Simulation summary

transition-state theory on rev-vdW-DF2//r²SCAN+rVV10 gives the reaction Ru(cymene)(chd) → C16H21Ru* + H* (by C-H scission; Ru(cymene)(chd) = (1,3-cyclohexadiene)(p-cymene)ruthenium) at a full inhibitor layer of butanethiol (bound by BuSH → C4H9S* + ½ H2; 5.7 per nm²), less one molecule per cell, on bare Ru(0001) surface (A = 1.57 nm², P = 10 Pa) (remark: not checked against measurements; an unconfirmed saddle; with estimated vibrations) a Arrhenius activation energy of the reaction from the adsorbed state (250 °C) of 1.19 eV, a log10 of the rate constant of the reaction from the adsorbed state in s⁻¹ (250 °C) of 0.8, a log10 of the reverse rate constant in s⁻¹ (250 °C) of 9.0 and a log10 of the reaction probability per collision (250 °C) of -12.3. r²SCAN ΔSCF on r²SCAN+rVV10 geometries predicts that a C atom (in C8H10O2Ru; bonded to 3 H and C; one of 2 alike) of reacted tricarbonyl(2,3-dimethylbutadiene)ruthenium (split into C8H10O2Ru (on Mo) and CO (on Mo)) on pristine Mo(110) (coverage 0.89 × 10¹⁴ cm⁻²) (remark: its lab check passed, but had no case like this; other products may be lower; the hole is probably overscreened in this small cell; a charge-transfer final state, so the main line may lie higher) has a core-level C 1s binding energy (from the Fermi level, calibrated to one measured line) of 285.04 eV. B2GP-PLYP-D3(BJ)//ωB97X-D3(BJ) predicts that the gas-phase dissociative ionization e⁻ + Te(iPr)F → Te(iPr) + F⁺ + 2 e⁻ (remark: not checked against measurements; a structure keeps a stray imaginary mode) has a thermochemical threshold energy at 0 K of 20.89 eV. HSE06 on r²SCAN geometries predicts that an O atom (bonded to 2 In and 2 Zn at 2.02 to 2.21 Å) in amorphous In-Ga-Zn oxide (In:Ga:Zn = 5:1:3) (defect-free, quenched sample 3) (remark: such values missed their lab check; a learned potential made the glass; the sign means little, as η is near 1) has a quadrupole coupling C_Q of ¹⁷O of 2.33 MHz. HSE06 on r²SCAN geometries gives an O atom (bonded to 1 In and 2 Ga; 3.21 Å from the defect) at an O vacancy holding one H (charge +1; as H on metal; the missing O was bonded to 2 In, 1 Ga and 1 Zn; nearest metals Ga at 1.8 Å, In at 2.2 Å, In at 2.3 Å, Zn at 2.4 Å and In at 3.6 Å) in InGaZnO$_4$ (amorphous, quench rate = 270 K/ps) (remark: such values missed their lab check; a learned potential made the glass) a quadrupole coupling C_Q of ¹⁷O of 4.83 MHz. one-shot HSE06 on r²SCAN+rVV10 orbitals and geometries predicts that a vacuum-separated HfO$_2$ (111) slab containing 5 cation planes and constructed from the non-centrosymmetric orthorhombic structure (space group Pca2_1) (polar axis c, in-plane lattice relaxed, with areas as cut, with 1 × (OH⁻ added on the positive face and H⁺ added on the negative face) per 45 Å² cell) (remark: not checked against measurements; sensitive to the arrangement of H) has a change in ionisation energy from the bare film (from the bulk band edge, mean of both faces) of -0.77 eV. optB86b-vdW predicts that a 4-layer stack of H-MoTe2 in AbA BaB AbA BaB stacking (bottom-up stacking notation, uppercase anions) (remark: not checked against measurements) has a calculated band gap of 0.82 eV. a collision-limit estimate on PBE0-D3(BJ) predicts that the gas-phase reaction TaCl4(NiPr2) → TaCl4 + NiPr2 (remark: not checked against measurements) has a log10 of an upper bound on the high-pressure rate constant in s⁻¹ (200 °C) of -12.7, a log10 of an upper bound on the high-pressure rate constant in s⁻¹ (300 °C) of -7.0 and a log10 of an upper bound on the high-pressure rate constant in s⁻¹ (400 °C) of -3.0.